Computed values

Formula	Symmetry	Case	Method	Remark	Result
IrNi5 (10-10)	P-62m, #189	d_slab = 15.0 Å	DFT (PBEsol)	-	average nearest-neighbor distance 2.444 Å; slab thickness between the outermost nuclei 13.54 Å; shortest interatomic distance 2.395 Å
PtNi2Sn4	R-3m, #166	neutral platinum-on-tin antisite defect (Pt_Sn) (10-fold site), 28-atom supercell	r2SCAN meta-GGA	-	electronic density of states near the Fermi level (within about 0.4 eV) 0.408 states/eV per atom
ZrV2SnSe8	C2, #5	isolated sheet, number of layers: 1	rMS-RPBEl	-	electronic density of states near the Fermi level (within about 0.2 eV) 0.275 states/eV per atom; spin polarization ratio near the Fermi energy 65.06 %; largest local magnetic moment (spin contribution) 1.419 μB
ordered ScTa0.5Nb0.5Ge	-	thin film exposing the (001) face, t ≈ 15 Å, outermost Sc atoms replaced with Ti	optB86b-vdW	-	net magnetization 0.10 Bohr magnetons per atom
cassiterite (SnO2)	-	zinc substituting for tin (Zn_Sn), on 1 of 8 sublattice sites	r2SCAN meta-GGA	-	a 4.758 Å; unit-cell edge length c 3.192 Å; doped-site bond distance d_avg, averaged over the 6 nearest neighbours 2.047 Å; atomic volume change ΔΩ/Ω0 -0.817 %
Ge2SeTe	R3m	(11-20) surface, 4.1 Å film	GW (G₀W₀@r²SCAN)	-	calculated lowest direct bandgap 2.103 eV
SrLa3Rh8	R3m, #160	neutral vacancy on the rhodium sublattice (V_Rh) (site 1 of 4), 36-atom supercell	HSE06 hybrid DFT	-	electronic density of states near the Fermi level (within about 0.4 eV) 0.480 states/eV per atom
HfTa3V4C8	Pm, #6	niobium substituting for vanadium (Nb_V) (site 2 of 4), on 1 of 8 sublattice sites	r2SCAN meta-GGA	doubtful: two programs disagree under PBEsol	substitution energy E_sub -0.26 eV
Ta3N5	Cmcm	-	HSE06 hybrid DFT	-	calculated largest spacing between adjacent energy levels near the Fermi level 2.265 eV; calculated energy gap between occupied and unoccupied states 2.265 eV
NaO3Cl (001)	P213, #198	d_slab = 9.9 Å	HSE06 hybrid DFT	-	E_surf 0.13 J/m^2
BaGeAs2O8	C2/m	neutral O vacancy (site 1 of 3), 36-atom cell	GW (G₀W₀@r²SCAN)	-	calculated largest spacing between adjacent energy levels near the Fermi level 5.040 eV; calculated energy gap between occupied and unoccupied states 5.040 eV
Y3Ag2Al (10-10)	P-3m1, #164	d_slab = 8.7 Å	r²SCAN+SOC	-	work function φ 2.99 eV
TaNiGa	I4mm, #107	-	r²SCAN-L	-	calculated E_gap 0.00 eV
CaAu2Al	Pnma, #62	-	PET-OMat-S (machine-learned potential)	-	compression modulus 70 GPa
Y2HfO5 (001)	Cmcm, #63	d_slab = 10.8 Å	r2SCAN meta-GGA	-	average nearest-neighbor distance 2.088 Å; slab thickness between the outermost nuclei 8.758 Å; shortest interatomic distance 1.952 Å
ordered In0.75Ga0.25Se0.5S0.5	Cm, #8	iodine substituting for selenium (I_Se) (next to 1 Ga and 2 In), on 1 of 6 sublattice sites	r²SCAN+D4	-	calculated largest spacing between adjacent energy levels near the Fermi level 1.320 eV; calculated energy gap between occupied and unoccupied states 0.000 eV